Computed values

ordered Cd0.6Hg0.4Te (Imm2), (100) surface, 6.9 Å film; r²SCAN; γ_surf 0.2 J m⁻²
Ta2RuNiSi2 (R3m), (11-20) surface, 4.1 Å film; HISS; computed lowest direct bandgap 0.356 eV
chalcopyrite CdSb2Si, Ga_Si, 1 in 8; r2SCAN+D3(BJ)-ATM (remark: doubtful); energy of substitution -0.4 eV
Mg5O6Sr (C2/m); SevenNet-l3i5+D3(BJ) (machine-learned potential); Hill-averaged shear modulus GH 83.37 GPa; VRH Young's modulus 206.0 GPa; maximum phonon frequency at Γ (simulation cell) 588.5 cm⁻¹; VRH Poisson's ratio 0.235; polycrystalline longitudinal elastic wave velocity vl 7.813 km/s; transverse elastic wave velocity in the polycrystal 4.598 km/s
CdHg4Te5 (Imm2), (010) surface, 11.5 Å film; GGA-PBEsol; electron affinity (EA) 4.3 eV
CGe5Si2 (Pm); r2SCAN+SOC; density of states N(E) averaged over approximately EF ± 0.4 eV 0.089 states/eV per atom
ordered Mg0.5Zn0.5TiO3 (R3); rigid-ion Morse (force field); bulk modulus 165 GPa
Al2MnV (P4/mmm), Ni_Mn, 1 in 8; GGA-PBEsol; density of states N(E) averaged over approximately EF ± 0.4 eV 0.710 states/eV per atom; spin polarization near the Fermi level -8.69 %; total spin moment ms of the cell 15.66 μB; largest local spin magnetic moment μ_spin 2.371 μB
Mg3Sr4Zn2 (C2/m), (110) surface, 12.8 Å film; GGA-PBEsol; electron work function 2.6 eV
Pt2Ni8Ga (C2/m), (110) surface, 10.4 Å film; HSE (remark: doubtful: it includes the strain energy of another functional's geometry); γ_surf 1.6 J m⁻²
CuSiO3 (Pmma), Fe substituting for Cu, 1 in 8; PBEsol+SOC (remark: not the ground state; doubtful); total spin moment ms of the cell 6.983 μB; largest local spin magnetic moment μ_spin 3.716 μB; maximum absolute site-resolved orbital moment m_orb 0.117 μB
IrSn (P-3m1), Be_Sn, 1 in 18; PET-OMat-S (machine-learned potential); energy of substitution 1.2 eV
pyrochlore In2Ir2O7; r²SCAN; volume 11 Å³/atom
BaMoO3 (P63/mmc), neutral V_Ba (site 1 of 2), 40-atom cell, from the pure elements; GGA-PBEsol; E_f 4.5 eV
GeSc4Te4 (C2/m), Sb_Te (4-fold site), 1 in 24; SG4; density of states N(E) averaged over approximately EF ± 0.4 eV 0.224 states/eV per atom
CdZn4S2Se3 (Imm2), (100) surface, 7.9 Å film; r2SCAN+D3(BJ)-ATM (remark: doubtful: it includes the strain energy of another functional's geometry); γ_surf 0.5 J m⁻²
InMgZr2 (I4/mmm); r2SCAN+SOC; density of states N(E) averaged over approximately EF ± 0.2 eV 0.853 states/eV per atom; mean magnitude of the group velocity on the Fermi surface 3.845 10⁵ m/s
InGa4As2Sb3 (I-4m2), (100) surface, 8.5 Å film; r2SCAN+rVV10; electron affinity (EA) 4.1 eV
BiS3Sb (C2/m), ultrathin sheet, 2 layers; HSE06+D3; cleavage energy 0.2 J m⁻²
Ag2Ba2CaS4 (C2/m), (010) surface, 6.1 Å film; HSE; electron affinity (EA) 3.0 eV
ordered In0.75Ga0.25Se (Cm), Hg_In (site 3 of 3), 1 in 12; r2SCAN+D3(BJ); a-axis lattice constant 7.971 angstrom; unit cell dimension b 32.95 angstrom; unit-cell edge length c 3.968 angstrom; average nearest-neighbor distance at the 4-coordinate dopant site 2.673 angstrom; relative change in mean atomic volume -0.573 %
Pd3In (P63/mmc); r²SCAN; a-axis lattice constant 5.691 angstrom; unit-cell edge length c 4.567 angstrom; calculated density 11.26 g/cc; mean NN distance 2.810 angstrom; minimum interatomic distance 2.807 angstrom
U2O4BrCl, sheet; r²SCAN; largest local spin magnetic moment μ_spin 0.868 μB; E_mix (reference: UO2Br and UO2Cl sheets of the same type) -6.795 meV per atom
MoV2, (110) slab, about 11 Å thick, with Nb for the outermost V; HSE; electron work function 4.9 eV